First-principles data

formula & symmetry & case & theory & calculated energy gap [eV] \\
\hline
CuMoO4 & Cmcm & (110) surface, 9.6 Å film & HSE06 & 1.90 \\